DFT results

According to HSE06, La on Zn's site in MgZnSe2 (space group P-4m2) (an ordered alloy) (remark: this charge state isn't settled) has a nearest-neighbour distance dNN of La (neighbour: Se), charge +1 of 2.81 Å and a Δr(La) from the lattice site, q = +1 of 0.02 Å.